Calculated properties

Calculations on the (001) surface of ScTi13N16 [P4/mmm] with DFT-r2SCAN yield a surface formation energy of 1.32 J/m2.
With harmonic phonons (r2SCAN, with PBEsol+U's Born charges), we obtain for FeTl2LiF6 [Fm-3m] (element: Li) a 1D u_rms(Li) at 0 K (r2SCAN) of 0.1181 Å and a 1D u_rms(Li) at 298 K (r2SCAN) of 0.233 Å.
With DFT-HSE06, we obtain for Na2Pt3Sb2O12 [P-1] a computed lowest direct bandgap of 2.12 eV.
Calculations on HfBaN2 [P4/nmm] with DD-RSH-CAM with spin-orbit coupling yield a computed excess of the smallest direct bandgap over the fundamental bandgap at the DD-RSH-CAM level of 0.00 eV.